Calculations on TiMo2NbCo8 [P3m1, No. 156] with SevenNet-l3i5 (machine-learned potential) yield an E_form of -0.2 eV/atom. Calculations on SbFeO2F2 [C2/c, No. 15] ((100)-plane biaxial strain: +2%, cell clamped out of plane) with DFT-LDA (remark: doubtful) yield a m_e* of 6.65 mₑ.